compound & case & theory & remark & s-projected atomic spin population (PAW sphere) [electrons] & α minus β p-electron population in the atom's PAW sphere [electrons] \\
\hline
amorphous InGaZnO$_4$ generated with a cooling rate of 3 K/ps & O atom (neighbours Ga at 1.85 Å (which has 3 O), In at 2.18 Å (5 O), In at 2.20 Å (6 O); 3.18 Å from the defect) at an O vacancy (charge +1; the missing O was bonded to 1 Ga and 3 Zn; nearest metals Ga at 1.8 Å, Zn at 2.1 Å, Zn at 2.9 Å, Zn at 3.1 Å and Ga at 3.3 Å) & HSE06 on r²SCAN geometries & a learned potential made the glass; it may ionize in a larger cell; this form is never the stable one in HSE06 & 0.005 & 0.052 \\